Calculated properties

a-Si3N4 (NH2 areal density = 4.3 nm⁻², NH areal density = 4.3 nm⁻²), etch step (*N)2(*NH)SiF + HF(g) + NH3(g) → (*N)(*NH)SiF2 + *NH + NH3(g) (HF breaking the Si-N back bond (to *N), with NH3 as the proton's relay), Si center, neighbors before reaction F (1.61 Å), N (1.70 Å), N (1.78 Å) and N (1.82 Å), scission of the 1.78 Å bond, 1.16 nm² cell; RPBE//r2SCAN+rVV10 (remark: not checked against measurements; one patch of a glass that a learned potential made; one site of one small amorphous model; the surface is metastable, as it has a lower form); co-adsorption energy of the two reactant molecules (negative if bound) -0.78 eV; energy of the separated products relative to the separated reactants for the best site found -1.71 eV